Simulation summary

Calculations on a (010) slab of N3Nb2Ta [Amm2, orthorhombic] (film thickness 7.4 Å) with rev-vdW-DF2 yield a density of states within about 0.2 eV of the Fermi level of 0.548 states/eV per atom.

With PBEsol, we obtain for a (10-10) slab of ClHLi2 [R-3m, rhombohedral] (film thickness 5.8 Å) an electron affinity of 1.71 eV.

With optB88-vdW, we obtain for the (100) surface of NbW2Si6 [C2/m] (16.0 Å film) a work function of 4.48 eV.

With EAM (force field), we obtain for the (110) surface of L10 PdPt [P4/mmm] (13.6 Å film) a surface energy of 2.01 J/m2.